Computed values

FeSeO (space group P21/c), (010) surface, 5.2 Å film by r2SCAN (remark: doubtful) -> ionization energy 5.38 eV
Mg-Ta-Ti-Os compound Mg3TaTi2Os6 (space group No. 65) by PET-MAD-S 1.6 (machine-learned potential) -> enthalpy of formation -0.25 eV/atom
AgCl (space group R3m), (11-20) surface, 10.4 Å film by HSE06 -> calculated band gap 2.85 eV; vs observed: bulk AgCl (Fm-3m): band gap 3.25 eV
silver gallium platinum oxide (AgGaPtO4) (space group No. 74), Cd substituting for Ag (CdAg), 1-in-4 replacement by PBEsol (remark: doubtful) -> total magnetization of the cell 0.162 μ_B, highest spin magnetic moment among all atomic sites 0.039 μ_B
YFe6Ga6 (space group Immm), neutral Ga vacancy (site 3 of 3), 26-atom cell by HSEsol -> electronic DOS in a window of about ±0.4 eV centered on the Fermi energy 0.387 states/eV per atom, spin polarization P close to the Fermi level -14.66 %, total magnetization of the cell 30.9 μ_B, highest spin magnetic moment among all atomic sites 2.913 μ_B
Sc-Pd-Ag compound Sc2PdAg (space group No. 123), neutral vacancy on the Ag sublattice (VAg), 32-atom supercell, referenced to the pure elements by OFR2 (remark: doubtful: it includes the strain energy of another functional's geometry) -> energy of formation 1.39 eV
gallium aluminum nitride (Ga2Al5N7) (space group No. 44), As substituting for N (AsN) (site 1 of 4), x_As = 14.3% by vdW-DF -> calculated E_gap (HOMO-LUMO) 0.000 eV
ZrNiAuAl, (10-10) film, about 11 Å thick, with Pd for the outermost Au by rev-vdW-DF2 -> electronic DOS in a window of about ±0.2 eV centered on the Fermi energy 0.717 states/eV per atom
Sc-Pt-Ga-Al compound ScPtGaAl (space group No. 36) by r2SCAN -> unit cell dimension a 4.185 Å, cell length b 9.759 Å, c lattice constant 6.674 Å
argutite (germanium dioxide), Rh substituting for Ge (RhGe), 1-in-8 replacement by TASK -> total magnetization of the cell 1 μ_B
In6TeS2Se3, Cl substituting for Se (ClSe) (site 1 of 3) in a sheet, x_Cl = 16.7% by PBEsol (remark: doubtful) -> WF 3.94 eV
W-Cr compound WCr (space group No. 221), (110) facet, 4.2 Å thick film by HSE06 -> WF 4.80 eV
Hf-Ti-In compound HfTi5In6 (space group No. 71), (001) facet, 19.0 Å thick film by r2SCAN+SOC -> WF 4.17 eV
W-Ru-Al compound WRu3Al2 (space group No. 123) by HSE06 -> calculated band gap 0.00 eV
palladium indium antimonide (Pd2InSb) (space group No. 14) by OFR2 -> electronic DOS in a window of about ±0.4 eV centered on the Fermi energy 0.291 states/eV per atom
FeNiAu2 (space group P4mm), neutral Au vacancy (next to 8 Au, 1 Fe and 4 Ni), 32-atom cell by r2SCAN -> electronic DOS in a window of about ±0.4 eV centered on the Fermi energy 0.649 states/eV per atom, spin polarization P close to the Fermi level -58.30 %, highest spin magnetic moment among all atomic sites 3.216 μ_B